Within r2SCAN ΔSCF on r2SCAN+rVV10 geometries, a surface S atom (bonded to 2 H; accepting an H bond from S, donating an H bond to S; 2.2 Å above the adsorbate-free surface's top heavy atom) beside reacted HBr (split into Br (on Zn) and H (on S)) on zinc-blende ZnS(110) with mixed molecular and dissociated H₂S, one per top Zn, one third as SH and H (coverage 0.82 per nm²) (remark: its lab check passed, but had no case like this; the surface is metastable, as it has a lower form; other products may be lower) is found to have a S 2p3/2 binding energy (referenced to the vacuum level of the adsorbate-free surface, calibrated to one measured line) of 168.27 eV, a binding energy offset of the sulfur 2p3/2 photoemission peak from the substrate's own peak of 1.90 eV, a S 2p3/2 core-level shift excluding final-state screening, relative to the same line of the substrate of 0.37 eV and a ΔBE_final(S 2p3/2) vs. substrate peak of 1.53 eV.

Within RPBE ΔSCF on r2SCAN+rVV10 geometries, an S atom (bonded to 4 F, and to 2 Si of the surface) of intact adsorbed SF4 on clean (010) face of orthorhombic NiSi (Pnma, shortest axis b) (coverage 0.89 per nm²) (remark: its lab check passed, but had no case like this; the thin slab distorts; the surface is metastable, as it has a lower form; at best metastable, as a reacted form is lower) is found to have a binding energy of the S 2p3/2 photoemission line (zero at the Fermi level, calibrated using one measured line) of 166.77 eV.

Within PBEsol ΔSCF on r2SCAN+rVV10 geometries, an S atom (bonded to H and C, and to Si of the surface) of intact adsorbed EtSH on bare 4H-SiC(11-20) (coverage 0.93 per nm²) (remark: its lab check passed, but had no case like this; at best metastable, as a reacted form is lower) is found to have a S 2p3/2 binding energy (referenced to the vacuum level of the adsorbate-free surface, calibrated to one measured line) of 169.64 eV.

Within r2SCAN ΔSCF on r2SCAN+rVV10 geometries, an S atom (bonded to C, and to Ti of the surface) of intact adsorbed COS on bare, unpassivated (100) TiN (coverage 0.86 per nm²) (remark: its lab check passed, but had no case like this) is found to have a binding energy of the S 2p3/2 photoemission line (zero at the Fermi level, calibrated using one measured line) of 161.87 eV.

Within PBEsol ΔSCF on r2SCAN+rVV10 geometries, an S atom (bonded to H and C, and to Zr of the surface; donating an H bond to O) of intact adsorbed MeSH on hydroxylated monoclinic ZrO2(-111), with 4.5 bridging OH per nm² (coverage 0.75 per nm²) (remark: its lab check passed, but had no case like this; at best metastable, as a reacted form is lower) is found to have a S 2p3/2 binding energy (referenced to the vacuum level of the adsorbate-free surface, calibrated to one measured line) of 168.49 eV.

A surface S atom (bonded to Ge, and to Ti of the adsorbate; 0.2 Å below the adsorbate-free surface's top heavy atom) beside the adsorbed product of the step S-H* + TiCl4 → S-TiCl3* + HCl on SH- and H-passivated Ge(100)-2×1 (one of each per dimer, SH lining one side of the row and H the other) (coverage 0.78 per nm²) was studied in HSE06 ΔSCF on r2SCAN+rVV10 geometries (remark: its lab check passed, but had no case like this; the product may have lower forms), where its S 2p3/2 binding energy (referenced to the vacuum level of the adsorbate-free surface, calibrated to one measured line) equals 166.85 eV.

An S atom (in O2S; bonded to 2 O) of reacted SO2 (inserted into a surface Si-Si bond) on OH- and H-passivated Si(100)-2×1 (one of each per dimer, OH lining one side of the row and H the other) (coverage 0.85 per nm²) was studied in r2SCAN ΔSCF on r2SCAN+rVV10 geometries (remark: its lab check passed, but had no case like this; the surface is metastable, as it has a lower form; other products may be lower; less sure, as electrons probably drifted into a level that the hole pulls down), where its S 2p3/2 binding energy (referenced to the vacuum level of the adsorbate-free surface, calibrated to one measured line) equals 169.32 eV.